{"compound": "CuRh2O4", "space_group": "Fd-3m", "system": "under an applied pressure of 6 GPa", "method": "DFT (PBEsol)", "remark": "doubtful: the average over energy may be far from the value at the Fermi level itself, and can even change the other way", "average DOS within approximately ±0.4 eV of the Fermi level [states/eV per atom]": 0.638, "spin polarization ratio near the Fermi energy [%]": -26.23}
{"compound": "W3Co3Ge2Si", "space_group": "P-62m", "method": "DFT (PBEsol)", "net magnetic moment μ [μB/atom]": 0.24}